compound, symmetry, case, theory, remark, result, lab value
Mg1 O1 Sc2, No. 166, -, SevenNet-l3i5 (machine-learned potential), -, shear modulus (Hill average) 47.63 GPa; Young's modulus (Hill average) 125.5 GPa; elastic constant C11 201.1 GPa; elastic constant C12 109.3 GPa; elastic constant C13 54.54 GPa; elastic constant C33 200.8 GPa, -
Ba1 La5 S8, No. 82, -, SevenNet-0 (machine-learned potential), -, shear modulus (Hill average) 19.63 GPa; Young's modulus (Hill average) 53.50 GPa; elastic constant C11 102.1 GPa; elastic constant C12 46.99 GPa; elastic constant C13 44.56 GPa; elastic constant C33 108.5 GPa, -
Al5 Cu3 Ru1, No. 119, -, PET-OMat-S (machine-learned potential), -, shear modulus (Hill average) 33.59 GPa; Young's modulus (Hill average) 91.39 GPa; elastic constant C11 137.0 GPa; elastic constant C12 102.4 GPa; elastic constant C13 88.00 GPa; elastic constant C33 152.4 GPa, -
Cd2SnGeAs4, Ama2, -, PET-OMat-S (machine-learned potential), -, shear modulus (Hill average) 18.09 GPa; Young's modulus (Hill average) 47.92 GPa; highest zone-centre vibration of the computed cell 233.2 cm⁻¹; energy relative to the I-42m order 23.72 meV/atom; Poisson's ratio (Hill average) 0.324; longitudinal speed of sound in a polycrystal 3.645 km/s, -
α-mercuric sulfide, -, -, rev-vdW-DF2, -, shear modulus (Hill average) 13.80 GPa; Young's modulus (Hill average) 34.47 GPa; elastic constant C11 38.19 GPa; elastic constant C12 8.95 GPa; elastic constant C13 16.68 GPa, "C11 35 GPa (α, 300 K), C12 7.02 GPa (α (cinnabar), single crystal, constant electric field), C13 8.66 GPa (cinnabar, single crystal)"
Br1 Cl2 Rb3, No. 164, -, GGA-PBEsol, -, shear modulus (Hill average) 7.90 GPa; Young's modulus (Hill average) 20.29 GPa; elastic constant C11 25.74 GPa; elastic constant C12 8.83 GPa; elastic constant C13 12.56 GPa, -
ordered Cd₀.₂₅Mg₀.₇₅S₀.₇₅Se₀.₂₅, No. 25, -, PET-OMAD-S (machine-learned potential), -, shear modulus (Hill average) 15.46 GPa; Young's modulus (Hill average) 42.33 GPa; Poisson's ratio (Hill average) 0.369; longitudinal speed of sound in a polycrystal 4.878 km/s; transverse speed of sound in a polycrystal 2.224 km/s; elastic Debye temperature 259.0 K, -
MgGa2Te4, Ama2, -, r²SCAN, -, shear modulus (Hill average) 16.08 GPa; Young's modulus (Hill average) 40.73 GPa; Poisson's ratio (Hill average) 0.267; longitudinal speed of sound in a polycrystal 3.215 km/s; transverse speed of sound in a polycrystal 1.813 km/s, -
Au1 Hf4 Pd3, No. 6, -, MACE-MPA-0 (machine-learned potential), -, shear modulus (Hill average) 33.26 GPa; Young's modulus (Hill average) 92.34 GPa; Poisson's ratio (Hill average) 0.388; longitudinal speed of sound in a polycrystal 3.677 km/s; transverse speed of sound in a polycrystal 1.574 km/s; elastic Debye temperature 198.4 K, -
MnAg3, Pm-3m, -, SevenNet-l3i5 (machine-learned potential), not the ground state, shear modulus (Hill average) 23.79 GPa; Young's modulus (Hill average) 66.22 GPa; elastic constant C11 121.9 GPa; elastic constant C12 92.36 GPa; elastic constant C44 32.71 GPa; Poisson's ratio (Hill average) 0.392, -
TaV2Si6, C222, -, MACE-MPA-0 (machine-learned potential), -, shear modulus (Hill average) 149.4 GPa; Young's modulus (Hill average) 363.4 GPa; Poisson's ratio (Hill average) 0.217; longitudinal speed of sound in a polycrystal 8.131 km/s; transverse speed of sound in a polycrystal 4.890 km/s; elastic Debye temperature 679.1 K, -
Co8 Nb3 Sc1, No. 160, -, MACE-MPA-0 (machine-learned potential), -, shear modulus (Hill average) 64.12 GPa; Young's modulus (Hill average) 173.3 GPa; elastic constant C11 282.1 GPa; elastic constant C12 152.1 GPa; elastic constant C13 146.4 GPa; elastic constant C33 295.0 GPa, -
B12 Ti1, No. 225, -, PET-OMat-S (machine-learned potential), -, shear modulus (Hill average) 185.5 GPa; Young's modulus (Hill average) 431.2 GPa; elastic constant C11 367.6 GPa; elastic constant C12 135.5 GPa; elastic constant C44 254.0 GPa; Poisson's ratio (Hill average) 0.162, -
Al8 Mo1 Ni1 Ta2, No. 156, -, EAM (force field), -, shear modulus (Hill average) 31.58 GPa; Young's modulus (Hill average) 86.32 GPa; elastic constant C11 146.1 GPa; elastic constant C12 81.75 GPa; elastic constant C13 88.14 GPa; elastic constant C33 164.9 GPa, -
Cu2ZnGeTe3Se, P1, P1 order with 42% unlike pairs, SevenNet-l3i5 (machine-learned potential), -, shear modulus (Hill average) 18.74 GPa; Young's modulus (Hill average) 50.15 GPa; highest zone-centre vibration of the computed cell 229.4 cm⁻¹; energy relative to the Cm order with 50% unlike pairs 0.435 meV/atom; Poisson's ratio (Hill average) 0.338; longitudinal speed of sound in a polycrystal 3.669 km/s, -
Lu2 Si2 Zn1, No. 71, -, MACE-MPA-0 (machine-learned potential), -, shear modulus (Hill average) 56.58 GPa; Young's modulus (Hill average) 138.6 GPa; Poisson's ratio (Hill average) 0.224; longitudinal speed of sound in a polycrystal 4.394 km/s; transverse speed of sound in a polycrystal 2.620 km/s; elastic Debye temperature 323.6 K, -
Br1 H1 I1 La1, No. 164, -, rev-vdW-DF2, -, shear modulus (Hill average) 15.36 GPa; Young's modulus (Hill average) 37.97 GPa; elastic constant C11 75.43 GPa; elastic constant C12 17.91 GPa; elastic constant C13 8.05 GPa, -
H6 Li1 Mn1 Na2, No. 164, -, LDA, -, shear modulus (Hill average) 13.37 GPa; Young's modulus (Hill average) 33.01 GPa; elastic constant C11 51.72 GPa; elastic constant C12 12.69 GPa; elastic constant C13 -2.84 GPa; elastic constant C33 68.86 GPa, -
As4 Be1 Ge2 Hg1, No. 39, -, PET-OMAD-S (machine-learned potential), -, shear modulus (Hill average) 32.62 GPa; Young's modulus (Hill average) 83.66 GPa; highest zone-centre vibration of the computed cell 529.9 cm⁻¹; energy relative to the I-42m order 14.51 meV/atom; Poisson's ratio (Hill average) 0.282; longitudinal speed of sound in a polycrystal 4.196 km/s, -
Ag2 Be1 S1 Si1 Te3, No. 1, -, MACE-MPA-0 (machine-learned potential), -, shear modulus (Hill average) 15.58 GPa; Young's modulus (Hill average) 41.84 GPa; Poisson's ratio (Hill average) 0.343; longitudinal speed of sound in a polycrystal 3.510 km/s; transverse speed of sound in a polycrystal 1.716 km/s; elastic Debye temperature 193.2 K, -
Cl3 Cs1 Li2, No. 115, at the lattice parameters of CsLi₂Br₃, r²SCAN, -, shear modulus (Hill average) 7.12 GPa; Young's modulus (Hill average) 17.05 GPa; elastic constant C11 23.01 GPa; elastic constant C12 0.18 GPa; elastic constant C13 5.27 GPa, -
Co1 Cu1 Pd4 W2, No. 123, -, SevenNet-0 (machine-learned potential), -, shear modulus (Hill average) 66.63 GPa; Young's modulus (Hill average) 182.0 GPa; elastic constant C11 271.9 GPa; elastic constant C12 231.7 GPa; elastic constant C13 167.3 GPa; elastic constant C33 352.3 GPa, -
scheelite-type calcium molybdate, No. 88, -, rVV10, -, shear modulus (Hill average) 39.50 GPa; Young's modulus (Hill average) 102.5 GPa; Poisson's ratio (Hill average) 0.297; longitudinal speed of sound in a polycrystal 5.719 km/s; transverse speed of sound in a polycrystal 3.071 km/s, "shear modulus 39.9 GPa (powellite, single crystal, 298 K, isotropic average), Young's modulus 103 GPa, Poisson's ratio 0.29, longitudinal speed of sound 5.601 km/s (tetragonal, single crystal, 298 K, Hill average of single-crystal constants, adiabatic, ultrasonic pulse), transverse speed of sound 3.066 km/s (tetragonal, single crystal, 298 K, Hill average of single-crystal constants, adiabatic, ultrasonic pulse)"
Ga1 O3 Y1, No. 74, -, GGA-PBEsol, -, shear modulus (Hill average) 63.91 GPa; Young's modulus (Hill average) 171.6 GPa; Poisson's ratio (Hill average) 0.343; longitudinal speed of sound in a polycrystal 6.548 km/s; transverse speed of sound in a polycrystal 3.202 km/s, -